Calculated properties

Task: estimate the DFT (r2SCAN) result for Ga<sub>9</sub>Pd<sub>3</sub>La<sub>2</sub> (space group C2/c, #15).
Answer: V<sub>zz</sub> at the La nucleus 1.51 ×10²¹ V/m², electric field gradient asymmetry η at the lanthanum nucleus 0.20, magnitude of C<sub>Q</sub>(La) 7.51 MHz and position of the highest-frequency peak in the lanthanum NQR spectrum 1.60 MHz

Task: estimate the DFT (r2SCAN) result for Ni<sub>6</sub>Nb<sub>2</sub>Ta<sub>5</sub> (space group R-3m, #166).
Answer: V<sub>zz</sub> at the Nb nucleus -2.75 ×10²¹ V/m², electric field gradient asymmetry η at the niobium nucleus 0.00, magnitude of C<sub>Q</sub>(Nb) 21.3 MHz, position of the highest-frequency peak in the niobium NQR spectrum 3.54 MHz, V<sub>zz</sub> at the Ni nucleus 0.79 ×10²¹ V/m² and electric field gradient asymmetry η at the nickel nucleus 0.56

Task: estimate the r2SCAN+U result for V<sub>2</sub>FeAgO<sub>7</sub> (space group P-1, #2).
Answer: V<sub>zz</sub> at the Ag nucleus -11.0 ×10²¹ V/m², electric field gradient asymmetry η at the silver nucleus 0.37, V<sub>zz</sub> at the Fe nucleus 0.62 ×10²¹ V/m² and electric field gradient asymmetry η at the iron nucleus 0.57

Task: estimate the DFT (r2SCAN) result for Zn<sub>6</sub>Au<sub>12</sub>Mg (space group R-3, #148).
Answer: V<sub>zz</sub> at the Mg nucleus 0.11 ×10²¹ V/m², electric field gradient asymmetry η at the magnesium nucleus 0.00, magnitude of C<sub>Q</sub>(Mg) 0.509 MHz, position of the highest-frequency peak in the magnesium NQR spectrum 0.153 MHz, V<sub>zz</sub> at the Zn nucleus -1.73 ×10²¹ V/m² and electric field gradient asymmetry η at the zinc nucleus 0.67

Task: estimate the DFT (r2SCAN) result for Zn<sub>2</sub>PdCa<sub>2</sub> (space group C2/c, #15).
Answer: V<sub>zz</sub> at the Ca nucleus -0.37 ×10²¹ V/m², electric field gradient asymmetry η at the calcium nucleus 0.59, magnitude of C<sub>Q</sub>(Ca) 0.369 MHz, position of the highest-frequency peak in the calcium NQR spectrum 0.076 MHz, V<sub>zz</sub> at the Pd nucleus 1.36 ×10²¹ V/m² and electric field gradient asymmetry η at the palladium nucleus 0.48

Q: What does DFT (r2SCAN) give for RhFeSrP<sub>2</sub> (space group I-4m2, #119)?
A: The V<sub>zz</sub> at the Rh nucleus is 4.73 ×10²¹ V/m², the electric field gradient asymmetry η at the rhodium nucleus is 0.06, the V<sub>zz</sub> at the P nucleus is -1.68 ×10²¹ V/m² and the electric field gradient asymmetry η at the phosphorus nucleus is 0.32.

Task: estimate the r2SCAN+U+rVV10 result for KLi2MnBr6 (space group P-1).
Answer: V<sub>zz</sub> at the K nucleus -1.50 ×10²¹ V/m², electric field gradient asymmetry η at the potassium nucleus 0.34, magnitude of C<sub>Q</sub>(K) 2.19 MHz, position of the highest-frequency peak in the potassium NQR spectrum 1.12 MHz, V<sub>zz</sub> at the Li nucleus 0.066 ×10²¹ V/m² and electric field gradient asymmetry η at the lithium nucleus 0.27

Q: What does DFT (r2SCAN) give for SnZn<sub>3</sub>Ba<sub>2</sub> (space group Fmmm, #69)?
A: The V<sub>zz</sub> at the Sn nucleus is -6.65 ×10²¹ V/m² and the electric field gradient asymmetry η at the tin nucleus is 0.17.

Task: estimate the DFT (r2SCAN) result for AgCe3SiS7 (space group P6_3).
Answer: V<sub>zz</sub> at the Ag nucleus 16.0 ×10²¹ V/m², electric field gradient asymmetry η at the silver nucleus 0.00, V<sub>zz</sub> at the Si nucleus -0.90 ×10²¹ V/m² and electric field gradient asymmetry η at the silicon nucleus 0.00

Q: What does DFT (r2SCAN) give for Al<sub>5</sub>Pd<sub>2</sub>TiHf<sub>2</sub> (space group P4/mbm, #127)?
A: The V<sub>zz</sub> at the Hf nucleus is -20.4 ×10²¹ V/m², the electric field gradient asymmetry η at the hafnium nucleus is 0.97, the magnitude of C<sub>Q</sub>(Hf) is 1660 MHz, the position of the highest-frequency peak in the hafnium NQR spectrum is 320 MHz, the V<sub>zz</sub> at the Ti nucleus is 1.08 ×10²¹ V/m² and the electric field gradient asymmetry η at the titanium nucleus is 0.00.

Task: estimate the r2SCAN+U+rVV10 result for C5H11MnNO6 (space group Cc).
Answer: V<sub>zz</sub> at the N nucleus 2.76 ×10²¹ V/m², electric field gradient asymmetry η at the nitrogen nucleus 0.98, magnitude of C<sub>Q</sub>(N) 1.36 MHz, position of the highest-frequency peak in the nitrogen NQR spectrum 1.36 MHz, V<sub>zz</sub> at the Mn nucleus -0.65 ×10²¹ V/m² and electric field gradient asymmetry η at the manganese nucleus 1

Task: estimate the DFT (r2SCAN) result for IrYSbO (space group P4/nmm, #129).
Answer: V<sub>zz</sub> at the Y nucleus 8.95 ×10²¹ V/m², electric field gradient asymmetry η at the yttrium nucleus 0.00, V<sub>zz</sub> at the Sb nucleus -12.4 ×10²¹ V/m², electric field gradient asymmetry η at the antimony nucleus 0.00, magnitude of C<sub>Q</sub>(Sb) 163 MHz and position of the highest-frequency peak in the antimony NQR spectrum 48.8 MHz

Task: estimate the DFT (r2SCAN) result for CsIrZnH6 (space group P312).
Answer: V<sub>zz</sub> at the Cs nucleus -16.4 ×10²¹ V/m², electric field gradient asymmetry η at the cesium nucleus 0.00, magnitude of C<sub>Q</sub>(Cs) 1.36 MHz, position of the highest-frequency peak in the cesium NQR spectrum 0.292 MHz, V<sub>zz</sub> at the Zn nucleus 11.2 ×10²¹ V/m² and electric field gradient asymmetry η at the zinc nucleus 0.00

Task: estimate the r2SCAN+rVV10 result for CsPbAcSe3 (space group P21/m).
Answer: V<sub>zz</sub> at the Ac nucleus 11.6 ×10²¹ V/m² and electric field gradient asymmetry η at the actinium nucleus 0.35

Q: What does r2SCAN+rVV10 give for Ag<sub>2</sub>BaSiTe<sub>2</sub>Se<sub>2</sub> (space group C2, #5)?
A: The V<sub>zz</sub> at the Ag nucleus is -12.1 ×10²¹ V/m², the electric field gradient asymmetry η at the silver nucleus is 0.39, the V<sub>zz</sub> at the Ba nucleus is -3.40 ×10²¹ V/m², the electric field gradient asymmetry η at the barium nucleus is 0.47, the magnitude of C<sub>Q</sub>(Ba) is 19.4 MHz and the position of the highest-frequency peak in the barium NQR spectrum is 10.0 MHz.

Q: What does DFT (r2SCAN) give for Rh<sub>2</sub>NiSc (space group P4/mmm, #123)?
A: The V<sub>zz</sub> at the Sc nucleus is -0.27 ×10²¹ V/m², the electric field gradient asymmetry η at the scandium nucleus is 0.00, the magnitude of C<sub>Q</sub>(Sc) is 1.44 MHz, the position of the highest-frequency peak in the scandium NQR spectrum is 0.309 MHz, the V<sub>zz</sub> at the Ni nucleus is 0.17 ×10²¹ V/m² and the electric field gradient asymmetry η at the nickel nucleus is 0.00.

Q: What does r2SCAN+rVV10 give for C<sub>7</sub>H<sub>2</sub>NBr<sub>2</sub>Cl (space group P2<sub>1</sub>/m, #11)?
A: The V<sub>zz</sub> at the Cl nucleus is 35.7 ×10²¹ V/m², the electric field gradient asymmetry η at the chlorine nucleus is 0.12, the magnitude of C<sub>Q</sub>(Cl) is 70.4 MHz and the position of the highest-frequency peak in the chlorine NQR spectrum is 35.3 MHz.

Task: estimate the DFT (r2SCAN) result for Ga<sub>2</sub>Ni<sub>6</sub>Gd<sub>3</sub> (space group Im-3m, #229).
Answer: V<sub>zz</sub> at the Gd nucleus 14.7 ×10²¹ V/m², electric field gradient asymmetry η at the gadolinium nucleus 0.00, magnitude of C<sub>Q</sub>(Gd) 451 MHz, position of the highest-frequency peak in the gadolinium NQR spectrum 226 MHz, V<sub>zz</sub> at the Ni nucleus -2.78 ×10²¹ V/m² and electric field gradient asymmetry η at the nickel nucleus 0.18

Task: estimate the DFT (r2SCAN) result for CuRhSrGe<sub>2</sub> (space group I-4m2, #119).
Answer: V<sub>zz</sub> at the Sr nucleus -1.83 ×10²¹ V/m², electric field gradient asymmetry η at the strontium nucleus 0.00, magnitude of C<sub>Q</sub>(Sr) 13.5 MHz, position of the highest-frequency peak in the strontium NQR spectrum 2.24 MHz, V<sub>zz</sub> at the Rh nucleus -2.15 ×10²¹ V/m² and electric field gradient asymmetry η at the rhodium nucleus 0.00

Task: estimate the DFT (r2SCAN) result for CaLaMg4Pt2 (space group Amm2).
Answer: V<sub>zz</sub> at the Ca nucleus 2.88 ×10²¹ V/m², electric field gradient asymmetry η at the calcium nucleus 0.95, magnitude of C<sub>Q</sub>(Ca) 2.84 MHz, position of the highest-frequency peak in the calcium NQR spectrum 0.549 MHz, V<sub>zz</sub> at the La nucleus 7.71 ×10²¹ V/m² and electric field gradient asymmetry η at the lanthanum nucleus 0.36

Task: estimate the r2SCAN+U+rVV10 result for CuPbAg<sub>2</sub>Br<sub>6</sub> (space group P1, #1).
Answer: V<sub>zz</sub> at the Pb nucleus -7.02 ×10²¹ V/m², electric field gradient asymmetry η at the lead nucleus 0.44, V<sub>zz</sub> at the Cu nucleus -7.98 ×10²¹ V/m², electric field gradient asymmetry η at the copper nucleus 0.02, magnitude of C<sub>Q</sub>(Cu) 42.4 MHz and position of the highest-frequency peak in the copper NQR spectrum 21.2 MHz

Q: What does DFT (r2SCAN) give for Sn<sub>2</sub>Al<sub>3</sub>PtMg<sub>3</sub> (space group P-62m, #189)?
A: The V<sub>zz</sub> at the Mg nucleus is -1.17 ×10²¹ V/m², the electric field gradient asymmetry η at the magnesium nucleus is 0.08, the magnitude of C<sub>Q</sub>(Mg) is 5.62 MHz, the position of the highest-frequency peak in the magnesium NQR spectrum is 1.68 MHz, the V<sub>zz</sub> at the Al nucleus is -1.95 ×10²¹ V/m² and the electric field gradient asymmetry η at the aluminum nucleus is 0.58.

Q: What does DFT (r2SCAN) give for Ag<sub>2</sub>HF<sub>3</sub> (space group P-1, #2)?
A: The V<sub>zz</sub> at the H nucleus is 1.09 ×10²¹ V/m², the electric field gradient asymmetry η at the hydrogen nucleus is 0.04, the magnitude of C<sub>Q</sub>(H) is 0.075 MHz and the position of the highest-frequency peak in the hydrogen NQR spectrum is 0.057 MHz.

Q: What does r2SCAN+rVV10 give for InRbI<sub>2</sub> (space group R-3m, #166)?
A: The V<sub>zz</sub> at the Rb nucleus is -0.75 ×10²¹ V/m², the electric field gradient asymmetry η at the rubidium nucleus is 0.00, the magnitude of C<sub>Q</sub>(Rb) is 2.41 MHz, the position of the highest-frequency peak in the rubidium NQR spectrum is 1.20 MHz, the V<sub>zz</sub> at the In nucleus is 0.45 ×10²¹ V/m² and the electric field gradient asymmetry η at the indium nucleus is 0.00.